First-principles data

formula  case  functional  remark  isotropic hf interaction constant a of ⁶⁹Ga [MHz]  anisotropic part (A∥ − a_iso)/2 of the ⁶⁹Ga hyperfine interaction [MHz]
wurtzite gallium mononitride  Rh_i, charge +1, spin 1, about C3v symmetry, nucleus: Ga with 4 N at 1.94 to 1.96 Å, 3.95 Å from the atom with the most spin, mean of 3 alike  PBEsol on HSE06 geometries  the isotropic part lacks core polarization  30.7  2.72